Within AM05, monoclinic CoScSi₂Ta [No. 12] is found to have a DOS near E_F (about ±0.2 eV) of 0.664 states/eV per atom. Ti2Rh4Ni2B [I4/mmm] (+2% uniaxial strain along [110]) was studied in SCAN+rVV10, where its DOS near E_F (about ±0.2 eV) equals 0.648 states/eV per atom. Within r2SCAN+rVV10, CrWN2 [Pmm2] (-1.6% biaxial strain in the (001) plane) is found to have a DOS near E_F (about ±0.2 eV) of 0.606 states/eV per atom and a ⟨v_F⟩ of 3.356 10⁵ m/s. triclinic C₄H₈N₁₀O₈ [No. 2] (+1.5% (001) biaxial strain) was studied in r2SCAN (remark: doubtful), where its electron effective mass m* equals 5.19 m_e. tetragonal Al₂BaMn₂ [No. 139] was studied in MACE-MPA-0 (machine-learned potential) (remark: doubtful: it relaxed to a cell whose proportions differ from the given one's by over 8%), where its formation energy per atom equals 0.08 eV per atom. Within MACE-MPA-0 (machine-learned potential), hexagonal Al₃NiOs₂U₃ [No. 189] is found to have an incompressibility of 133 GPa. KLiPb2S3 [Cm] was studied in PET-MAD-S 1.6 (machine-learned potential), where its incompressibility equals 9 GPa. C2P2O6S2 [C2/c] (at 6 GPa) was studied in r2SCAN, where its electron effective mass m* equals 1.04 m_e. cubic AuRh₇ [No. 225] was studied in PET-OMat-S (machine-learned potential), where its VRH shear modulus G equals 110.3 GPa, its modulus of elasticity (Hill average) equals 282.6 GPa, its elastic stiffness coefficient c11 equals 322.2 GPa, its elastic stiffness coefficient c12 equals 162.6 GPa, its elastic stiffness coefficient c44 equals 136.9 GPa and its ν_VRH equals 0.282. Within EV93, trigonal F₆LiTiTl [No. 149] is found to have a one-third of the trace of the high-frequency dielectric tensor of 2.448, a direction-averaged n(0) of 1.565 and a double refraction (n_e − n_o) of 0.042. Within PBEsol, orthorhombic Ag₅Pd₄ [No. 71] (-3% (100) biaxial strain) is found to have a DOS near E_F (about ±0.2 eV) of 0.425 states/eV per atom, a strain energy E_s of 21.64 meV atom⁻¹ and a ⟨σ_∥⟩ (tension positive) of -7.514 GPa. Within r2SCAN, monoclinic C₃Nb₂Ta₂Ti₂ [No. 12] is found to have a volume of 13.7 A^3/atom. Within HSE06, rhombohedral S₆SeSn₇ [No. 148] (+1.5% (112̄0) biaxial strain) is found to have a theoretical bandgap of 0.00 eV. cubic NbPt [No. 221] was studied in GAM, where its formation energy per atom equals -0.16 eV per atom. Within r2SCAN+rVV10, trigonal HfSe₁₀Sn₄ [No. 164] (-0.5% (0001) biaxial strain) is found to have an orientationally averaged effective hole mass (harmonic average) of 0.310 m_e. Within HSE06, monoclinic Mo₂S₆V [No. 12] is found to have a theoretical bandgap of 0.00 eV.